Simulation summary

[r²SCAN+rVV10] chlorinated m-HfO2(-111) with 9.2 Cl/nm², ligand transfer Cl* + Zn(C2H5)2 → C2H5* + ZnCl(C2H5), which hands C2H5 to a top Hf atom (originally bonded to 4 O and 3 Cl), 1.31 nm^2 surface supercell (remark: a far lower form of the product probably exists; includes the strain of a crowded layer; the product has a lower form): bond distance of the new C–Hf bond in the final state = 2.25 angstrom